Computed values

Within revTPSS, tetragonal BaPd2Ge2 in I4/mmm, #139 (under an applied pressure of 8 GPa) is found to have a near-Fermi-level density of states (DOS, window half-width ≈ 0.2 eV) of 0.738 states/eV per atom. Within WC, Mg2AgCd in Fm-3m (at 4 GPa) is found to have a near-Fermi-level density of states (DOS, window half-width ≈ 0.2 eV) of 0.252 states/eV per atom and a mean carrier speed at the Fermi energy of 13.30 10⁵ m/s.